First-principles data

Calculations on an ilmenite-type NbLiO3(0001) slab (space group R-3) (film thickness 9.5 Å) with PBE+D2 (remark: doubtful: it includes the strain energy of another functional's geometry) yield a surface formation energy of 0.57 J/m².
With PBE+D3(BJ), we obtain for a 2D sheet of MoWSe3Te (space group Pmn21) (thickness 1 layer) a direction-averaged hole mass mh (harmonic mean) of 0.595 mₑ.